r²SCAN+rVV10 gives NaTlTe(101) surface (space group P4/nmm, tetragonal) a surface energy γ of 0.3 J/m².
PBEsol predicts that the (100) surface of TmVO4 (space group I41/amd) has a surface energy γ of 0.6 J/m².
r²SCAN+U gives Zn₃Ni₄Sb₂O₁₂(112̄) surface (space group C2/c, monoclinic) (remark: may be polar) a surface energy γ of 1.3 J/m².
PBEsol gives Cu₂HfGa(112̄1) surface (space group P6₃/mmc, hexagonal) (remark: perhaps lowered by a distortion) a surface energy γ of 2.0 J/m².
r2SCAN predicts that ScZr₂N₃(105) surface (space group Immm, orthorhombic) has a surface energy γ of 2.0 J/m².
r2SCAN predicts that ordered RaZr₀.₇₅Ti₀.₂₅O₃(201) surface (space group P4/mmm, tetragonal) (remark: may be polar) has a surface energy γ of 1.3 J/m².
r2SCAN predicts that the (10-1) surface of Sm2MgPtO6 (space group P21/c) has a surface energy γ of 1.8 J/m².
r2SCAN gives Nb₂CuSi₂(201) surface (space group P4/mbm, tetragonal) a surface energy γ of 1.8 J/m².
r2SCAN gives the (110) surface of Li2CaSiS4 (space group I-42m) a surface energy γ of 0.5 J/m².
r2SCAN gives Fe₅Pd(021) surface (space group Cmmm, orthorhombic) a surface energy γ of 2.3 J/m².
r²SCAN+rVV10 predicts that orthorhombic Ca₃AsN(010) surface (remark: may be polar) has a surface energy γ of 1.2 J/m².
r2SCAN predicts that the (101̄0) surface plane of kotulskite (PdTe) has a surface energy γ of 0.5 J/m².
r2SCAN gives TiTc(221) surface (space group Pm3̄m, cubic) a surface energy γ of 2.9 J/m².
PBEsol gives CaCu₄In(110) surface (space group F4̄3m, cubic) a surface energy γ of 1.3 J/m².
r2SCAN gives Fe₅Ir(010) surface (space group Cmmm, orthorhombic) a surface energy γ of 2.6 J/m².
r2SCAN gives Sc₄Zn₃Ga(110) surface (space group Im3̄m, cubic) a surface energy γ of 1.4 J/m².
r2SCAN gives Mn₃Co₈Si₅(210) surface (space group Pm3̄m, cubic) a surface energy γ of 2.5 J/m².
r2SCAN predicts that Hf₃Ni₃Sb₄(211) surface (space group I4̄3d, cubic) (without spin polarization) (remark: may be polar) has a surface energy γ of 1.4 J/m².
r²SCAN+rVV10 gives gamma-S₃O₉(101) surface (space group Pna2₁, orthorhombic) a surface energy γ of 0.1 J/m².
r²SCAN+rVV10 gives SrZnSnSe₄(010) surface (space group Fdd2, orthorhombic) a surface energy γ of 0.5 J/m².
r²SCAN+rVV10 predicts that the (102) surface of Ga4GeSb2Te (space group I-42m) has a surface energy γ of 0.7 J/m².
r2SCAN gives TlTiTaO₅(001) surface (space group Pnma, orthorhombic) a surface energy γ of 0.3 J/m².
r2SCAN predicts that Sc₇Ru₂Te₂(031) surface (space group Imm2, orthorhombic) has a surface energy γ of 0.9 J/m².
r2SCAN gives the (31-1) surface of Zr4Al2S (space group C2/m) a surface energy γ of 1.5 J/m².
r2SCAN gives MnFe₅Al₆(001) surface (space group P4/mmm, tetragonal) a surface energy γ of 2.3 J/m².
r2SCAN gives the (100) surface of MnPdSb6 (space group C2/m) a surface energy γ of 0.5 J/m².
r2SCAN gives the (11-2) surface of NdGaC (space group C2/m) a surface energy γ of 0.9 J/m².
r2SCAN predicts that LiMg₈Au₆(112̄0) surface (space group R3̄, rhombohedral) has a surface energy γ of 0.8 J/m².
r2SCAN predicts that TiWRe(110) surface (space group P4mm, tetragonal) has a surface energy γ of 3.2 J/m².
r²SCAN+rVV10 predicts that Sc₃Ni₄Si₄(015) surface (space group Immm, orthorhombic) (without spin polarization) has a surface energy γ of 2.1 J/m².
r2SCAN predicts that stannite CuZn₂GaSe₄(102) surface (space group I4̄2m, tetragonal) has a surface energy γ of 0.5 J/m².
r2SCAN gives the (10-1) surface of Cs2PaF7 (space group C2/c) a surface energy γ of 0.2 J/m².